{"compound": "regular Si–O bond near the SiO2/Si0.75Ge0.25(001) interface, with the Si0.75Ge0.25 strained to Si", "system": "0.8 Å into the amorphous SiO2 from interface 1, total charge 0, reaction: Si-O + NH3 → Si-NH2 + H-O", "method": "r²SCAN+rVV10 + transition-state theory with a kT/h prefactor", "remark": "one path at one site in one model; may include a change elsewhere in the stack; not checked against measurements", "base-10 logarithm of the zero-point-corrected forward rate in s⁻¹ at 125 °C": -14.6, "base-10 logarithm of the zero-point-corrected forward rate in s⁻¹ at 400 °C": -3.1, "log10(k_rev/s⁻¹) with zero-point energy correction at 125 °C": 9.3, "log10(k_rev/s⁻¹) with zero-point energy correction at 400 °C": 11.0}
{"compound": "C3≡Si• dangling bond near the SiO2/4H-SiC(11-20) interface", "system": "0.8 Å into the 4H-SiC from interface 1, total charge +1, reaction: Si-H + H on an anion → bare Si + H2", "method": "HISS + transition-state theory with a kT/h prefactor", "remark": "one path at one site in one model; the H2 is bound to the site; the same calculation in HSE06 missed its lab check", "base-10 logarithm of the zero-point-corrected forward rate in s⁻¹ at 125 °C": 1.9, "base-10 logarithm of the zero-point-corrected forward rate in s⁻¹ at 400 °C": 6.6}